AgCuHgSnTe4 (I-4, tetragonal) by r²SCAN -> lattice parameter along the a axis 6.408 angstrom, unit cell dimension c 12.50 angstrom
Ti3V3C5N (P4/mmm, tetragonal), neutral vanadium vacancy defect (next to 6 C), supercell of 48 atoms by PBEsol -> density of states within about 0.4 eV of the Fermi energy 0.431 states/eV per atom, spin polarisation of the electronic states near the Fermi level 1.41 %, largest local spin magnetic moment μ_spin 0.094 μB